infinite-layer CuSrO2 (space group P4/mmm)
functional: HSE12s
density of states within about 0.2 eV of the Fermi energy: 0.139 states/eV per atom

tetragonal ordered ZnS0.25Se0.75 (space group I-42m), +1% strain applied along the [001] axis
functional: r²SCAN+rVV10+SOC
calculated minimum direct band gap: 1.926 eV

rhombohedral AlPtCaSr (space group R3m)
functional: AM05
enthalpy of formation: -0.58 eV per atom

orthorhombic Zn3CdSeTe3 (space group Amm2), +1% (010) biaxial strain
functional: M08-HX
calculated minimum direct band gap: 4.144 eV

orthorhombic AlGa2P2As (space group Imm2)
functional: SevenNet-0 (machine-learned potential)
average volume per atom: 21.8 Å³/atom

triclinic PtSnHfSe3S3 (space group P1)
functional: BEEF-vdW
mh* (harmonic average over directions): 0.546 m_e

cubic Au4PdY (space group F-43m)
functional: HSE06
remark: without LO-TO splitting
top zone-centre optical mode: 235 cm-1

tetragonal AlZnBO4 (space group I-4), +1.6% (001) biaxial strain
functional: r²SCAN+D4
average volume per atom: 10.1 Å³/atom

tetragonal MoTiN (space group P4/nmm)
functional: HISS
lowest optical phonon frequency at Γ (imaginary shown as negative): 152.8 cm-1

Li2HfIn3 (space group P4/mmm)
functional: LDA
density of states within about 0.4 eV of the Fermi energy: 0.369 states/eV per atom

tetragonal Al2AuBaGe (space group I4mm)
functional: r2SCAN
average volume per atom: 22.5 Å³/atom

monoclinic Co2P2SeS (space group P2_1)
functional: LDA+U
calculated energy gap: 0.95 eV

trigonal Ni9PtMn2 (space group P-3m1)
functional: r2SCAN
lowest optical phonon frequency at Γ (imaginary shown as negative): 100.3 cm-1

tetragonal SnGe2SiSe8 (space group P-4)
functional: HSE06
enthalpy of formation: -0.37 eV per atom

monoclinic VSnS4 (space group P2/m)
functional: r²SCAN+D3(BJ)
average volume per atom: 20.4 Å³/atom

tetragonal Al4NAs2P (space group I-4)
functional: PET-OMAD-S (machine-learned potential)
enthalpy of formation: -0.61 eV per atom

tetragonal Cu6AgPt (space group P4/mmm)
functional: EAM (force field)
remark: without LO-TO splitting
top zone-centre optical mode: 247 cm-1

rhombohedral KCsBrI (space group R3m), -1% strain applied along the [0001] axis
functional: PET-OMat-S (machine-learned potential)
total energy per atom referenced to zero strain: 0.143 meV per atom
uniaxial stress (+ tensile, − compressive): -0.095 GPa

tetragonal AgRuTiY (space group P4mm)
functional: PBEsol
remark: doubtful
bare c-axis plasma frequency ωp,c: 3.661 eV

hexagonal ordered Hf0.75Zr0.25 (space group P-6m2)
functional: PBEsol
remark: without LO-TO splitting
top zone-centre optical mode: 133 cm-1

tetragonal SnHgSe2 (space group P4/mmm)
functional: SCAN
enthalpy of formation: -0.23 eV per atom

GaInO3 II, uniaxially strained by -2.25% along [11-20], zero transverse strain
functional: HSE06
calculated energy gap: 3.46 eV
experimental value: unstrained GaInO3 (β-Ga2O3 type, C2/m): band gap = 3.3 eV (approximate)

tetragonal CdCaSi2N4 (space group I-4), at the lattice parameters of CaZnSi2N4
functional: HSE06
calculated energy gap: 3.93 eV

orthorhombic RhIr2Ta3Zr6 (space group Cmmm), +2.25% biaxial strain in (100), no Poisson relaxation
functional: optB88-vdW
density of states within about 0.4 eV of the Fermi energy: 0.935 states/eV per atom

ScInAl2N4 (space group C2/m), at 6 GPa
functional: PET-OMat-S (machine-learned potential)
average volume per atom: 10.0 Å³/atom

monoclinic gallium tantalate (space group C2/m)
functional: SevenNet-0+D3(BJ) (machine-learned potential)
average volume per atom: 12.7 Å³/atom

hexagonal zinc selenide (space group P6_3/mmc)
functional: WC
calculated energy gap: 0.00 eV
experimental value: ZnSe (F-43m): band gap = 2.58 eV (298 K)

trigonal Sn5Si2C (space group P3m1), under 8 GPa pressure
functional: HSE06
density of states within about 0.2 eV of the Fermi energy: 0.111 states/eV per atom

trigonal CdScNaCl6 (space group P3)
functional: r2SCAN
average volume per atom: 21.9 Å³/atom

rhombohedral Pt2MgCaO6 (space group R3)
functional: PBEsol
average volume per atom: 11.2 Å³/atom

HgZn2S3 (space group Imm2)
functional: PBEsol
lowest optical phonon frequency at Γ (imaginary shown as negative): 41.71 cm-1
lattice thermal conductivity (κxx + κyy + κzz)/3 at room temperature: 4.687 W m-1 K-1
isotropic average of the lattice thermal conductivity tensor at room temperature in the absence of isotopic disorder: 4.770 W m-1 K-1

cubic PtTiSi (space group F-43m), +1% (001) biaxial strain
functional: AM05
total energy per atom referenced to zero strain: 2.096 meV per atom
mean biaxial stress (tension positive): 2.174 GPa